We ran rev-vdW-DF2 on SiF₄* on Si-terminated Mo₃Si(110) precovered with 14.8 Si*/nm² (1.35 nm² cell) (remark: this method missed its lab check on clean surfaces; the layer has a lower arrangement that the search missed) and found that its binding energy to the surface (negative if bound) is -0.25 eV and its shift in adsorption energy vs. the clean surface (positive if weaker) is -0.04 eV.